- cobalt metal (Co) (P63/mmc, No. 194), relaxed [2-1-10] tensile loading at a fixed hydrostatic pressure of −2 GPa, stress and strain measured from equilibrium at that pressure: PBEsol d(Co–Co) (most elongated Co–Co bond, tensile strain ε = 8.4%) 2.670 Å, d(Co–Co) (most elongated Co–Co bond, tensile strain ε = 10%) 2.711 Å